At the HSE06 on r²SCAN geometries level, a Ga atom (bonded to 4 O; 3.79 Å from the defect) at an O vacancy holding one H (charge -1; as H on metal; the missing O was bonded to 3 Ga; nearest metals Ga at 1.2 Å, Ga at 1.8 Å, Ga at 2.8 Å, Ga at 2.9 Å and Zn at 3.5 Å) in amorphous Ga-Zn oxide (Ga:Zn = 2:1) (remark: such values missed their lab check; a learned potential made the glass; metals trap two of the electrons) shows a ⁷¹Ga quadrupolar coupling constant C_Q of -27.2 MHz. According to HSE06 on r²SCAN geometries, a Ga atom (bonded to 5 O; 3.66 Å from the defect) at an O vacancy holding one H (charge +1; as H on metal; the missing O was bonded to 3 In and 1 Zn; nearest metals In at 2.0 Å, In at 2.1 Å, Zn at 2.5 Å, In at 2.6 Å and Zn at 3.2 Å) in amorphous In-Ga-Zn oxide (In:Ga:Zn = 2:1:3) (remark: such values missed their lab check; a learned potential made the glass) has a ⁷¹Ga quadrupolar coupling constant C_Q of -11.1 MHz. According to LAK on r²SCAN geometries, a Ga atom (bonded to 4 O; 2.33 Å from the defect) at interstitial H (charge +1; as a hydroxyl; nearest metals Ga at 2.3 Å, Zn at 2.3 Å, Ga at 2.7 Å, Ga at 3.0 Å and Ga at 3.6 Å) in amorphous Ga-Zn-O with Ga:Zn = 5:1 (remark: such values missed their lab check; a learned potential made the glass) has a ⁷¹Ga quadrupolar coupling constant C_Q of 11.8 MHz. According to HSE06 on r²SCAN geometries, a Ga atom (bonded to 4 O; 3.86 Å from the defect) at interstitial H (charge -1; as a hydroxyl; nearest metals Ga at 2.5 Å, In at 2.7 Å, In at 2.8 Å, In at 3.2 Å and Ga at 3.2 Å) in amorphous In-Ga-Zn-O (In:Ga:Zn = 1:4:1) (remark: such values missed their lab check; a learned potential made the glass; metals trap two of the electrons, and in HSE06 such forms are almost never as stable as charge +1) has a ⁷¹Ga quadrupolar coupling constant C_Q of 14.5 MHz. According to LAK on r²SCAN geometries, a Ga atom (bonded to 4 O at 1.79 to 1.90 Å) in amorphous In-Ga-Zn oxide (In:Ga:Zn = 1:3:2) (defect-free, quenched sample 8) (remark: such values missed their lab check; a learned potential made the glass) has a ⁷¹Ga quadrupolar coupling constant C_Q of -21.4 MHz. According to HSE06 on r²SCAN geometries, a Ga atom (bonded to 4 O; 3.98 Å from the defect) at an O vacancy (charge 0; the missing O was bonded to 2 In, 1 Ga and 1 Zn; nearest metals Zn at 1.7 Å, Ga at 1.7 Å, In at 2.4 Å, In at 2.4 Å and Ga at 3.3 Å) in amorphous In-Ga-Zn-O (In:Ga:Zn = 4:1:1) (remark: such values missed their lab check; a learned potential made the glass) has a ⁷¹Ga quadrupolar coupling constant C_Q of 9.8 MHz. According to r²SCAN with semicore states, a Ga atom (bonded to 4 O at 1.82 to 1.92 Å) (the higher in coupling of 2 such) in amorphous In-Ga-O with In:Ga = 1:2 (defect-free, quenched sample 6) (remark: such values missed their lab check; a learned potential made the glass) has a ⁷¹Ga quadrupolar coupling constant C_Q of 23.9 MHz. At the HSE06 on r²SCAN geometries level, a Ga atom (neighbours O at 1.85, 1.91, 1.99, 2.00 and 2.02 Å; nearest metal In at 3.04 Å; 2.62 Å from the defect) at interstitial H (charge +1; as a hydroxyl; nearest metals In at 2.6 Å, In at 2.6 Å, Ga at 2.6 Å, Ga at 2.7 Å and In at 3.0 Å) in amorphous In-Ga-Zn-O (In:Ga:Zn = 3:2:1) (remark: such values missed their lab check; a learned potential made the glass) shows a ⁷¹Ga quadrupolar coupling constant C_Q of -14.9 MHz and an electric field gradient asymmetry parameter of 0.86. At the LAK on r²SCAN geometries level, a Ga atom (bonded to 4 O; 3.71 Å from the defect) at an O vacancy (charge 0; the missing O was bonded to 2 In and 1 Ga; nearest metals Ga at 1.6 Å, In at 2.0 Å, In at 2.3 Å, In at 3.6 Å and In at 3.7 Å) in amorphous In-Ga oxide (In:Ga = 1:1) (remark: such values missed their lab check; a learned potential made the glass; the sign means little, as η is near 1) shows a ⁷¹Ga quadrupolar coupling constant C_Q of -18.5 MHz. According to LAK on r²SCAN geometries, a Ga atom (bonded to 5 O at 1.88 to 2.05 Å) in amorphous In-Ga oxide (In:Ga = 1:5) (defect-free, quenched sample 8) (remark: such values missed their lab check; a learned potential made the glass; the sign means little, as η is near 1) has a ⁷¹Ga quadrupolar coupling constant C_Q of 7.6 MHz. At the HSE06 on r²SCAN geometries level, a Ga atom (bonded to 4 O; 2.65 Å from the defect) at interstitial H (charge +1; as a hydroxyl; nearest metals Zn at 2.2 Å, Zn at 2.5 Å, Ga at 2.7 Å, Zn at 2.7 Å and Ga at 2.8 Å) in amorphous Ga-Zn-O with Ga:Zn = 1:1 (remark: such values missed their lab check; a learned potential made the glass; includes a lasting rearrangement of the glass) shows a ⁷¹Ga quadrupolar coupling constant C_Q of -26.0 MHz. According to DFT (r2SCAN), a Ga atom (with a share of the trapped electrons; neighbours O at 1.90, 1.96 and 1.97 Å; nearest metal Zn at 2.38 Å; 2.71 Å from the defect) at an O vacancy holding one H (charge -1; as H on metal; the missing O was bonded to 1 Ga and 2 Zn; nearest metals Zn at 1.3 Å, Zn at 2.0 Å, Ga at 2.7 Å, Ga at 3.2 Å and Ga at 3.4 Å) in amorphous Ga-Zn-O with Ga:Zn = 1:2 (remark: such values missed their lab check; a learned potential made the glass; metals trap two of the electrons, and in HSE06 such forms are almost never as stable as charge +1; the sign means little, as η is near 1) has a ⁷¹Ga quadrupolar coupling constant C_Q of 20.5 MHz and an electric field gradient asymmetry parameter of 0.99. According to r²SCAN with semicore states, a Ga atom (bonded to 4 O at 1.79 to 1.89 Å) (the higher in coupling of 2 such) in Ga2O3 with an amorphous structure (defect-free, quenched sample 6) (remark: such values missed their lab check; a learned potential made the glass) has a ⁷¹Ga quadrupolar coupling constant C_Q of 12.5 MHz. At the LAK on r²SCAN geometries level, a Ga atom (bonded to 4 O; 2.08 Å from the defect) at an O vacancy with one H 3.9 Å away (charge -1; as H on metal; the missing O was bonded to 1 In, 2 Ga and 1 Zn; the metals nearest to the vacant site are Zn at 1.5 Å, Ga at 1.8 Å, Ga at 2.1 Å, Zn at 2.6 Å and In at 3.6 Å) in amorphous In-Ga-Zn-O (In:Ga:Zn = 2:3:1) (remark: such values missed their lab check; a learned potential made the glass; metals trap two of the electrons, and in HSE06 such forms are almost never as stable as charge +1; the sign means little, as η is near 1) shows a ⁷¹Ga quadrupolar coupling constant C_Q of -25.4 MHz. At the DFT (r2SCAN) level, a Ga atom (neighbours O at 1.82, 1.82 and 1.94 Å; H at 1.63 Å; nearest metal In at 3.10 Å; 1.63 Å from the defect) at an O vacancy holding one H (charge +1; as H on metal; the missing O was bonded to 1 In and 2 Ga; nearest metals Ga at 1.7 Å, Ga at 2.2 Å, In at 2.3 Å, In at 3.0 Å and Zn at 3.4 Å) in amorphous In-Ga-Zn oxide (In:Ga:Zn = 2:1:1) (remark: such values missed their lab check; a learned potential made the glass; the sign means little, as η is near 1) shows a ⁷¹Ga quadrupolar coupling constant C_Q of -20.3 MHz and an electric field gradient asymmetry parameter of 0.95. At the r²SCAN with semicore states level, a Ga atom (bonded to 4 O at 1.82 to 1.91 Å) in amorphous Ga-Zn oxide (Ga:Zn = 1:5) (defect-free, quenched sample 5) (remark: such values missed their lab check; a learned potential made the glass) shows a ⁷¹Ga quadrupolar coupling constant C_Q of -18.5 MHz.